{"formula": "orthorhombic Al2Sr3N4", "sg": "No. 52", "xc": "r2SCAN meta-GGA", "net spin moment [μB/atom]": 0.0}
{"formula": "SrMg2Ag3", "sg": "Cmmm", "xc": "r2SCAN meta-GGA", "net spin moment [μB/atom]": 0.0}
{"formula": "trigonal TaH2", "sg": "No. 164", "xc": "r2SCAN meta-GGA", "net spin moment [μB/atom]": 0.0}
{"formula": "LuYMg2Hg4", "sg": "P4/mmm", "xc": "r2SCAN meta-GGA", "net spin moment [μB/atom]": 0.0}
{"formula": "cubic Ir3YB", "sg": "No. 221", "xc": "r2SCAN meta-GGA", "net spin moment [μB/atom]": 0.0}
{"formula": "cubic AlYb3C", "sg": "No. 221", "xc": "r2SCAN meta-GGA", "remark": "the magnetic order is undecided", "net spin moment [μB/atom]": 0.5}
{"formula": "rhombohedral TiZnBi2O6", "sg": "No. 146", "xc": "HSE06 hybrid DFT", "net spin moment [μB/atom]": 0.0}
{"formula": "triclinic NaAuS2H2", "sg": "No. 2", "xc": "r2SCAN+rVV10", "net spin moment [μB/atom]": 0.0}
{"formula": "Na2Zr3H4O5", "sg": "R3m", "xc": "r2SCAN+rVV10", "net spin moment [μB/atom]": 0.0}
{"formula": "Sr-åkermanite (MgSr2Si2O7)", "xc": "r2SCAN meta-GGA", "net spin moment [μB/atom]": 0.0}
{"formula": "trigonal SrKCl3", "sg": "No. 156", "xc": "HSE06 hybrid DFT", "net spin moment [μB/atom]": 0.0}
{"formula": "hexagonal Al2Sc", "sg": "No. 194", "xc": "r2SCAN meta-GGA", "net spin moment [μB/atom]": 0.0}